Computed values

* TaSi2 [P6222], free-standing 0.97 nm diameter [10-10] nanowire, 42 atoms per repeat, as Ta14Si28: RPBE on rescaled r2SCAN geometries (remark: not checked against measurements; partly reconstructed from the ideal cut) formation energy per atom relative to the parent bulk crystal at 0 K 0.713 eV per atom, effective surface energy γ_eff at 0 K (excess energy per nominal area) 1.87 J m-2
* ZrSi2 [Cmcm], suspended (110)-oriented film, 1.91 nm in thickness,, 32 atomic planes thick, silicon outermost on each side, initially 0.37 Å from the silicon plane beneath: r²SCAN (remark: not checked against measurements) energy ΔE above the bulk crystal at T = 0 K with diamond-phase Si as the reservoir for atoms in excess of stoichiometry 0.186 eV per atom, nominal-area surface energy γ (0 K, excess atoms at the chemical potential of bulk Si in the diamond structure) 1.70 J m-2
* Nb3Al [Pm-3n], suspended 0.58 nm diameter [110]-oriented nanowire, Al3Nb8 per period, 11 atoms in total: RPBE on rescaled r2SCAN geometries (remark: not checked against measurements; partly reconstructed from the ideal cut) energy ΔE above the bulk crystal at T = 0 K with Al metal as the reservoir for atoms in excess of stoichiometry 1.508 eV per atom, excess energy per unit nominal surface area at 0 K with metallic aluminum as the reference for surplus atoms 1.96 J m-2